With DFT-r2SCAN, we obtain for tetragonal CaPd2Si2 (I4/mmm) a smallest principal value of the phonon-limited resistivity tensor at 300 K of 15.09 μΩ·cm, an electrical resistivity anisotropy ratio (max/min) of 1.35, a Ziman resistivity ρ_e-ph at T = 77 K (r²SCAN) of 2.82 μΩ·cm, a temperature coefficient of resistivity (TCR) due to electron-phonon scattering at 300 K, calculated with r2SCAN of 0.373 % per K, a r2SCAN Drude scattering time τ at 300 K of 9.4 fs and a plasma energy ħω_p (r2SCAN) of 5.33 eV. Calculations on monoclinic Sr2Sb2O2Se3 (C2/c) with r2SCAN+rVV10 with independent particles and HSE06's gap yield a high-frequency dielectric constant ε_∞ in the independent-particle approximation of 9.18, a variation of the optical absorption onset with polarisation of 0.81 eV, a maximum theoretical power conversion efficiency (PCE) of a solar absorber layer 500 nm thick of 26.4 % and an α(589 nm) of 6.33 per μm. Calculations on trigonal SrCa2Mg6N6 (P-31m) with an independent-particle absorption spectrum (r2SCAN, shifted to HSE06's gap) yield a birefringence Δn at 589 nm of 0.096, a refractive index at a wavelength of 589 nm of 2.33 and a calculated absorption onset relative to the band gap of 0.04 eV. Calculations on tetragonal SrCu2Si2 (I4/mmm) with DFT-PBE yield a density ρ of 5.12 g/cc, an energy relative to the most stable decomposition products of -53 meV atom⁻¹, an E_coh per atom of 3.92 eV per atom and a N(E_F) of 0.33 per eV per atom. With r2SCAN+rVV10, we obtain for CaSiF6 (R-3) an atomic volume of 12.5 Å³/atom. With perturbation theory (r2SCAN), we obtain for rhombohedral LiNbCl6 (R-3) (temperature: 900, bands: hse06, carriers: holes, doping: 19) an ε_∞ (AMSET input) of 4.1. With DFT-r2SCAN, we obtain for fluorite-type PtIn2 a heat of formation of -0.61 eV per atom. Calculations on krauskopfite (BaSi2O4(OH)2·2H2O) with DFT-HSE06 yield a calculated E_g (direct) of 7.02 eV. Calculations on orthorhombic KLu2F7 (Cmmm) with r2SCAN+rVV10 yield an atomic volume of 15.8 Å³/atom. With DFT-r2SCAN, we obtain for rhombohedral Ca3YbN (R3m) a heat of formation of -0.49 eV per atom. With DFT-HSE06, we obtain for monoclinic Hg(SeCN)2 (P2_1/c) a calculated E_g (direct) of 3.32 eV. With r2SCAN+rVV10, we obtain for Li3ScGeO5 (P1) a calculated band-gap energy of 4.65 eV.